PoSb₂Se₂ in R-3m was studied in r2SCAN with spin-orbit coupling, where its signed inversion gap at the r2SCAN level (positive if normal, negative if inverted) equals 0.13 eV.
Within r2SCAN with spin-orbit coupling, thallium gallium arsenide (TlGaAs₂) in I-42d is found to have a signed inversion gap at the r2SCAN level (positive if normal, negative if inverted) of -0.54 eV.
potassium zinc antimonide (KZnSb) in P-6m2 was studied in r2SCAN with spin-orbit coupling, where its signed inversion gap at the r2SCAN level (positive if normal, negative if inverted) equals 0.89 eV.
Within r2SCAN with spin-orbit coupling, ISb₂Se in P-3m1 is found to have a signed inversion gap at the r2SCAN level (positive if normal, negative if inverted) of -0.30 eV.
Within r2SCAN with spin-orbit coupling, In₃SbSe₂ in P3m1 is found to have a signed inversion gap at the r2SCAN level (positive if normal, negative if inverted) of -0.36 eV.
the K-Na-Bi compound KNa₂Bi in Pnma was studied in r2SCAN with spin-orbit coupling, where its signed inversion gap at the r2SCAN level (positive if normal, negative if inverted) equals -0.01 eV.
Within r2SCAN with spin-orbit coupling, thallium iridium bromide (TlIrBr₆) in R-3 is found to have a signed inversion gap at the r2SCAN level (positive if normal, negative if inverted) of 0.01 eV.
GeHf₂Ir₂Te in P-4m2 was studied in r2SCAN with spin-orbit coupling, where its signed inversion gap at the r2SCAN level (positive if normal, negative if inverted) equals 0.17 eV.
Na4SrBi2 in R-3m was studied in r2SCAN with spin-orbit coupling, where its signed inversion gap at the r2SCAN level (positive if normal, negative if inverted) equals 0.12 eV.
Within r2SCAN with spin-orbit coupling, GeTe₄Tl₂Zn in I-42m is found to have a signed inversion gap at the r2SCAN level (positive if normal, negative if inverted) of 1.05 eV.
calcium gold nitride (Ca₂AuN) in Cmcm was studied in r2SCAN with spin-orbit coupling, where its signed inversion gap at the r2SCAN level (positive if normal, negative if inverted) equals 1.47 eV.
Mg3SnO in Pm-3m was studied in r2SCAN with spin-orbit coupling, where its signed inversion gap at the r2SCAN level (positive if normal, negative if inverted) equals -0.78 eV.
Within r2SCAN with spin-orbit coupling, KHgBi in P4/nmm is found to have a signed inversion gap at the r2SCAN level (positive if normal, negative if inverted) of -0.52 eV.
Within r2SCAN with spin-orbit coupling, Sb₄SeTe₂ in R-3m is found to have a signed inversion gap at the r2SCAN level (positive if normal, negative if inverted) of -1.03 eV.
Within r2SCAN with spin-orbit coupling, sodium bismuth hydride (Na₅Bi₂H) in Immm is found to have a signed inversion gap at the r2SCAN level (positive if normal, negative if inverted) of -0.78 eV.
SrSn2As2 in R-3m was studied in r2SCAN with spin-orbit coupling, where its signed inversion gap at the r2SCAN level (positive if normal, negative if inverted) equals -0.05 eV.
the Sr-Ag-Bi compound SrAgBi in P6₃/mmc was studied in r2SCAN with spin-orbit coupling, where its signed inversion gap at the r2SCAN level (positive if normal, negative if inverted) equals -0.89 eV.
Within r2SCAN with spin-orbit coupling, calcium silver phosphide (CaAgP) in P6₃/mmc is found to have a signed inversion gap at the r2SCAN level (positive if normal, negative if inverted) of 0.61 eV.